{"formula": "ZSM-22-type SiO2 (TON) with 1 CF2 linkages", "xc": "PBE perturbation theory for the electronic part and Born charges, with r2SCAN-D4 force constants", "static dielectric constant": 3.50}